DFT results

Compound, Symmetry, Functional, Volume [Å³ per atom]
ZrRhCuZn, F222, DFT-PBEsol, 14.9
RuCo4AlSi4, Amm2, PET-OMat-S (machine-learned potential), 11.4
ZrTi4Co, P4/mmm, DFT-r2SCAN, 16.8
HfZr7O4, Cm, DFT-r2SCAN, 15.8
LaYGa2O6, R32, DFT-r2SCAN, 11.4
Hf2TeSH2Br2, Pm, r2SCAN+D3(BJ), 19.5
PtNi2Ga, I-4m2, DFT-PBEsol, 12.3
Hf4AlGaN2, P2/m, DFT-r2SCAN, 15.4
Zn5In2Te8, I-4m2, DFT-HSE06, 31.6
Hf2Zr3TiFeSe2, Cm, r2SCAN+rVV10, 18.4
Pb2SeO4F2, C2/c, DFT-r2SCAN, 15.2
Y2VAsO8, I-4m2, mBEEF, 13.4